DFT results

formula; case; functional; remark; avg. d(Ni–O_carboxyl) [angstrom]; avg. d(Ni–N_amine) [angstrom]; average Ni–O distance to the coordinated water molecules [angstrom]; number of H-bonds donated by the solute to the outer waters; total number of HBs accepted from the outer solvating waters
[Ni(C10H12N2O8)(H2O)]²⁻(aq); "octahedral, triplet, ligand bound by 2 amine N and 3 carboxyl O; ligand, in any protonation state: ethylenediaminetetraacetate"; B3LYP-D4/C-PCM with 12 explicit outer waters; a species may have a lower form; 2.071; 2.142; 2.062; 1; 10